* orthorhombic Ba$_{2}$ZnO$_{3}$ (Immm): PBEsol lowest optical-branch frequency at the BZ center (negative for an imaginary mode) -203.0 cm^-1, average high-frequency dielectric constant 5.040, long-wavelength refractive index n$_{∞}$ averaged over polarisation directions 2.245
* rhombohedral Rb$_{5}$CuSbAs (R3m), cell parameters taken from Cs$_{5}$CuSbAs: HSE06 lowest optical-branch frequency at the BZ center (negative for an imaginary mode) 23.24 cm^-1
* monoclinic CaZnP (C2/m), +1% uniaxial strain parallel to [010]: HSE12s lowest optical-branch frequency at the BZ center (negative for an imaginary mode) 124.0 cm^-1
* tetragonal BaZnGa$_{2}$Al (I$\bar{4}$m2), +2% strain along [001], no Poisson relaxation: PBEsol lowest optical-branch frequency at the BZ center (negative for an imaginary mode) 73.15 cm^-1
* tetragonal Ag$_{2}$InGaSe$_{4}$ (I$\bar{4}$): PBE0 lowest optical-branch frequency at the BZ center (negative for an imaginary mode) 30.59 cm^-1
* cubic YRhTe (F$\bar{4}$3m): PET-MAD-S 1.6 (machine-learned potential) lowest optical-branch frequency at the BZ center (negative for an imaginary mode) 145.8 cm^-1
* rhombohedral BaLa$_{2}$ZrO$_{6}$ (R3): PBEsol lowest optical-branch frequency at the BZ center (negative for an imaginary mode) 87.31 cm^-1, average high-frequency dielectric constant 4.496, long-wavelength refractive index n$_{∞}$ averaged over polarisation directions 2.120, birefringence Δn (n$_{e}$ − n$_{o}$) -0.070
* La2P (I41/amd): PBEsol lowest optical-branch frequency at the BZ center (negative for an imaginary mode) 62.37 cm^-1, phonon-limited basal-plane resistivity at 300 K 53.20 μΩ cm, ρ$_{ph}$(300 K) along c 67.45 μΩ cm, electron-phonon coupling strength λ 0.539, conduction-electron mean free path at 300 K 3.014 nm
* rhombohedral InAl$_{7}$As$_{5}$Bi$_{3}$ (R3m): PET-OMat-S+D3(BJ) (machine-learned potential) lowest optical-branch frequency at the BZ center (negative for an imaginary mode) 21.55 cm^-1
* cubic PdPtIn$_{2}$ (Fm$\bar{3}$m): HSE12s lowest optical-branch frequency at the BZ center (negative for an imaginary mode) 82.56 cm^-1
* Mg2Y2LuIn (P-3m1), +1.5% biaxial strain in the (0001) plane: r2SCAN lowest optical-branch frequency at the BZ center (negative for an imaginary mode) 74.10 cm^-1
* trigonal Cu$_{2}$In$_{3}$ (P$\bar{3}$m1): PBEsol lowest optical-branch frequency at the BZ center (negative for an imaginary mode) 70.12 cm^-1